{"formula": "non-crystalline SiO₂ with 4.1 surface OH per nm²", "case": "reaction O-H* + (O)2Si(OEt)2* → (O)3Si(OEt)* + EtOH (later ligand exchange; following O-H* + Si(OEt)4 → O-Si(OEt)3* + EtOH and then O-H* + O-Si(OEt)3* → (O)2Si(OEt)2* + EtOH; the grafted Si is bonded to two O of the surface), in-plane supercell area 1.45 nm²", "xc": "r2SCAN+rVV10", "remark": "may be largely strain; one patch of a glass that a learned potential made", "length of the newly formed Si-O bond in the product [Å]": 1.64}